DFT results

Within DFT (LDA), CaInAs (P4/nmm) (remark: doubtful: it includes the strain energy of another functional's geometry) is found to have a formation energy of -0.74 eV per atom.
Within BEEF-vdW, tetragonal RhPdZnAl (P4mm, No. 99) (remark: doubtful: it includes the strain energy of another functional's geometry) is found to have a formation energy of -0.75 eV per atom.
orthorhombic ZnWSe$_4$ (Pnc2, No. 30) was studied in DFT-r2SCAN, where its formation energy equals -0.25 eV per atom.
Within DFT-r2SCAN, tetragonal K$_2$LaReN$_4$ (I$\bar{4}$, No. 82) is found to have a formation energy of -0.76 eV per atom.
Within DFT-PBEsol, cubic MoAl (Fd$\bar{3}$m, No. 227) is found to have a formation energy of -0.19 eV per atom.
SrCa5Ni3Si9 (Amm2) was studied in DFT-r2SCAN, where its formation energy equals -0.51 eV per atom.
Within BLYP, tetragonal Sr$_4$Cu$_4$Sc$_3$AlN$_4$ (I4mm, No. 107) (remark: doubtful: it includes the strain energy of another functional's geometry) is found to have a formation energy of -0.75 eV per atom.
hexagonal LiCl (P6$_3$/mmc, No. 194) was studied in SCAN (remark: doubtful: it includes the strain energy of another functional's geometry), where its formation energy equals -2.09 eV per atom. When LiCl (Fm-3m) is measured, the formation enthalpy is -408.7 kJ/mol (298.15 K).
Within MACE-MPA-0 (machine-learned potential), tetragonal Zr$_5$Se$_4$ (I4/m, No. 87) is found to have a formation energy of -1.17 eV per atom.
Within PET-MAD-S 1.6 (machine-learned potential), monoclinic PbSn$_5$S$_6$ (C2/m, No. 12) is found to have a formation energy of -0.47 eV per atom.
Within SevenNet-l3i5+D3(BJ) (machine-learned potential), rhombohedral Sc$_2$Se$_3$ (R$\bar{3}$c, No. 167) is found to have a formation energy of -1.70 eV per atom.
Within AM05, tetragonal Ag$_6$GeSO$_8$ (I4$_1$/amd, No. 141) (remark: doubtful: it includes the strain energy of another functional's geometry) is found to have a formation energy of -0.67 eV per atom.
RhPdBi4 (P4/mmm) was studied in DFT (LDA) (remark: doubtful: it includes the strain energy of another functional's geometry), where its formation energy equals -0.16 eV per atom.
Within DFT-r2SCAN, tetragonal KInTe$_2$ (I4/mcm, No. 140) is found to have a formation energy of -0.89 eV per atom.
hexagonal TiAg$_2$ (P6/mmm, No. 191) was studied in OFR2 (remark: doubtful: it includes the strain energy of another functional's geometry), where its formation energy equals 0.08 eV per atom.
Within r2SCAN+D3(BJ), hexagonal ZrSeTe (P6$_3$mc, No. 186) is found to have a formation energy of -1.31 eV per atom.